Calculated properties

Task: estimate the CCSD(T)//ωB97X-D3(BJ) result for the gas-phase proton-transfer reaction HfH2F2 + H2 → HfH3F + HF (remark: the same calculation in ωB97M-V missed its lab check on transition metals' reaction enthalpies).
Answer: reaction enthalpy at 298 K 232.8 kJ/mol

Q: What does r²SCAN-D4//ωB97X-D3(BJ) give for gas-phase ligand exchange between ReF6 and SiCl4 to form ReClF5 and SiCl3F (remark: not checked against measurements; strong spin-orbit coupling is left out)?
A: The reaction enthalpy at 298 K is -46.3 kJ/mol.

Q: What does PBE0-D3(BJ)//ωB97X-D3(BJ) give for the gas-phase abstraction Ru(C2H5)Cp(CO)2 + O → Ru(C2H4)Cp(CO)2 + OH (remark: the same calculation in ωB97M-V missed its lab check on transition metals' reaction enthalpies)?
A: The reaction enthalpy at 298 K is -55.2 kJ/mol.

Q: What does CCSD(T)//ωB97X-D3(BJ) give for the gas-phase insertion SiCl4 + GeH2 → GeH2ClSiCl3?
A: The reaction enthalpy at 298 K is -152.0 kJ/mol.

Q: What does r²SCAN-D4//ωB97X-D3(BJ) give for the gas-phase proton-transfer reaction SiBr3OCH3 + CH3OH → SiBr2(OCH3)2 + HBr?
A: The reaction enthalpy at 298 K is -36.0 kJ/mol.

Task: estimate the r²SCAN-D4//ωB97X-D3(BJ) result for gas-phase ligand exchange between HfH3I and BH3 to form HfH4 and BH2I (remark: not checked against measurements).
Answer: reaction enthalpy at 298 K 128.9 kJ/mol

Task: estimate the r²SCAN-D4//ωB97X-D3(BJ) result for YCl3 + (CH3)2NNH2 → Y(CH3N(CH3)NH)Cl2 + HCl (protonolysis, gas phase) (remark: the same calculation in ωB97M-V missed its lab check on transition metals' reaction enthalpies).
Answer: reaction enthalpy at 298 K 40.8 kJ/mol

Q: What does PW6B95-D3(BJ)//ωB97X-D3(BJ) give for gas-phase ligand exchange between MoH(O)2Br and SiH4 to form MoH2(O)2 and SiH3Br (remark: not checked against measurements)?
A: The reaction enthalpy at 298 K is 73.8 kJ/mol.

Q: What does CCSD(T)//ωB97X-D3(BJ) give for the oxidative addition reaction Co(CO)3 + Cl2 → CoCl2(CO)3 in the gas phase (remark: the same calculation in ωB97M-V missed its lab check on transition metals' reaction enthalpies; the path may end in a higher isomer of the product)?
A: The reaction enthalpy at 298 K is -285.3 kJ/mol.

Q: What does PBE0-D3(BJ)//ωB97X-D3(BJ) give for the gas-phase protolysis WH2Cp2 + CH3C(O)OH → WH(CH3C(O)O)Cp2 + H2 (remark: the same calculation in ωB97M-V missed its lab check on transition metals' reaction enthalpies)?
A: The reaction enthalpy at 298 K is -6.0 kJ/mol.

Task: estimate the r²SCAN-D4//ωB97X-D3(BJ) result for the gas-phase silylation Ni(tmeda)Cl2 + SiH2Cl2 → Ni(SiHCl2)(tmeda)Cl + HCl (tmeda: tetramethylethylenediamine) (remark: not checked against measurements).
Answer: reaction enthalpy at 298 K 72.6 kJ/mol

Task: estimate the r²SCAN-D4//ωB97X-D3(BJ) result for the gas-phase oxidative addition Rh(hfac)(CO) + CH3CH2I → Rh(C2H5)(hfac)I(CO) (hfac: hexafluoroacetylacetonate) (remark: the same calculation in ωB97M-V missed its lab check on transition metals' reaction enthalpies).
Answer: reaction enthalpy at 298 K -194.7 kJ/mol